ScZn2 (space group P63/mmc, #194) / rev-vdW-DF2 / nearest-neighbour Sc-Sc distance: 3.163 Å / shortest scandium-zinc distance: 3.003 Å / nearest-neighbour Zn-Zn distance: 2.550 Å